{"compound": "CuZn₂AlSe₄ (103) surface", "space_group": "I4̄, No. 82", "method": "DFT (r2SCAN)", "surface formation energy [J m-2]": 0.6}
{"compound": "Mg₅Ag₃ (211) surface", "space_group": "I4/mcm, No. 140", "method": "DFT (r2SCAN)", "surface formation energy [J m-2]": 0.9}
{"compound": "LiCaMgSiN₃ (110) surface", "space_group": "C2/m, No. 12", "method": "DFT (r2SCAN)", "surface formation energy [J m-2]": 1.4}
{"compound": "Y5Ge6", "space_group": "Cmmm", "system": "(111) surface", "method": "DFT (r2SCAN)", "surface formation energy [J m-2]": 0.9}
{"compound": "In₈Sb₇As (311) surface", "space_group": "F4̄3m, No. 216", "method": "DFT (r2SCAN)", "surface formation energy [J m-2]": 0.5}
{"compound": "Zr2FeNi6", "space_group": "C2/m", "system": "(021) surface", "method": "DFT (r2SCAN)", "surface formation energy [J m-2]": 2.4}
{"compound": "TaNb₂B₂ (310) surface", "space_group": "P4/mbm, No. 127", "method": "DFT (r2SCAN)", "surface formation energy [J m-2]": 3.5}
{"compound": "Ca₄Bi₂O (001) surface", "space_group": "I4/mmm, No. 139", "method": "r2SCAN+rVV10", "surface formation energy [J m-2]": 0.5}
{"compound": "SrNi₂Al₉ (303̄1) surface", "space_group": "P6/mmm, No. 191", "system": "without spin polarization", "method": "DFT (r2SCAN)", "surface formation energy [J m-2]": 1.1}
{"compound": "silicon monotelluride (011̄2) surface", "space_group": "R3m, No. 160", "method": "r2SCAN+D4", "surface formation energy [J m-2]": 0.3}
{"compound": "Tb₂Al (011) surface", "space_group": "Pnma, No. 62", "method": "DFT (r2SCAN)", "remark": "perhaps lowered by a distortion", "surface formation energy [J m-2]": 1.2}
{"compound": "BeCdGe2As4", "space_group": "I-4", "system": "(121) surface", "method": "DFT (r2SCAN)", "surface formation energy [J m-2]": 0.7}
{"compound": "Zr₁₀In₃Bi₃ (101̄2) surface", "space_group": "P6̄2m, No. 189", "method": "r2SCAN+rVV10", "surface formation energy [J m-2]": 1.6}
{"compound": "YNb₂Al₄ (103) surface", "space_group": "I4/mmm, No. 139", "method": "DFT (r2SCAN)", "surface formation energy [J m-2]": 1.9}
{"compound": "Sr₂Ga (001) surface", "space_group": "C2/m, No. 12", "method": "r2SCAN+rVV10", "surface formation energy [J m-2]": 0.4}
{"compound": "Mg₂Ga₂Te₂Se₃ (0001) surface", "space_group": "P3̄m1, No. 164", "method": "r2SCAN+rVV10", "surface formation energy [J m-2]": 0.1}
{"compound": "Nb₃Rh₇ (112̄) surface", "space_group": "C2/m, No. 12", "method": "DFT (r2SCAN)", "surface formation energy [J m-2]": 2.4}
{"compound": "Mg3SnO", "space_group": "Pm-3m", "system": "(210) surface", "method": "DFT (r2SCAN)", "surface formation energy [J m-2]": 0.8}
{"compound": "Sc₄In₂O₉ (0001) surface", "space_group": "P3̄c1, No. 165", "method": "DFT (r2SCAN)", "surface formation energy [J m-2]": 1.4}
{"compound": "Cu3SiTe4", "space_group": "I-42m", "system": "(101) surface", "method": "r2SCAN+rVV10", "surface formation energy [J m-2]": 0.6}
{"compound": "Sr2Nb5O9", "space_group": "P4/mmm", "system": "(100) surface", "method": "DFT (PBEsol)", "surface formation energy [J m-2]": 1.3}
{"compound": "CsZn4As3", "space_group": "P4/mmm", "system": "(103) surface", "method": "r2SCAN+rVV10", "surface formation energy [J m-2]": 0.5}
{"compound": "Cu₂Ga₂Te₃Se (201̄) surface", "space_group": "C2, No. 5", "method": "r2SCAN+rVV10", "surface formation energy [J m-2]": 0.6}
{"compound": "Rh₂TaGa (110) surface", "space_group": "I4/mmm, No. 139", "method": "DFT (r2SCAN)", "surface formation energy [J m-2]": 2.5}
{"compound": "orthorhombic BaI2", "space_group": "Pnma", "system": "(100) surface", "method": "r2SCAN+rVV10", "surface formation energy [J m-2]": 0.3}
{"compound": "Na3Y3(BO3)4", "space_group": "P63mc", "system": "(10-10) surface", "method": "r2SCAN+rVV10", "surface formation energy [J m-2]": 0.8}
{"compound": "9M-barium iridate (111̄) surface", "method": "DFT (r2SCAN)", "remark": "perhaps lowered by a distortion", "surface formation energy [J m-2]": 0.8}
{"compound": "Zr₅Al₃C (213̄2) surface", "space_group": "P6₃/mcm, No. 193", "method": "DFT (r2SCAN)", "surface formation energy [J m-2]": 1.9}
{"compound": "SrGeTeO6", "space_group": "P312", "system": "(10-12) surface", "method": "DFT (r2SCAN)", "remark": "may be polar", "surface formation energy [J m-2]": 1.1}
{"compound": "ZnInON (010) surface", "space_group": "Pca2₁, No. 29", "method": "r2SCAN+rVV10", "surface formation energy [J m-2]": 1.1}
{"compound": "CdSnAsP (102) surface", "space_group": "I2₁2₁2₁, No. 24", "method": "DFT (r2SCAN)", "surface formation energy [J m-2]": 0.6}
{"compound": "BaIn₂Te₄ (010) surface", "space_group": "Cccm, No. 66", "method": "r2SCAN+rVV10", "surface formation energy [J m-2]": 0.4}